HSE06 run on InSn2 (Fmmm, #69) finished: N(E) within ~0.2 eV of EF = 0.418 states/eV per atom, mean carrier speed at the Fermi energy = 13.34 10⁵ m/s
BEEF-vdW run on CoCuAl (I4mm, #107), -3.6% uniaxial strain along [110] finished: N(E) within ~0.2 eV of EF = 0.546 states/eV per atom, mean carrier speed at the Fermi energy = 3.647 10⁵ m/s, polarization-averaged intraband plasma energy = 4.463 eV, ⟨ρλ⟩ (orientational average) = 11.35 10⁻¹⁶ Ω m², E(ε) − E(0) = 8.684 meV/atom, uniaxial stress (tension positive) = -6.065 GPa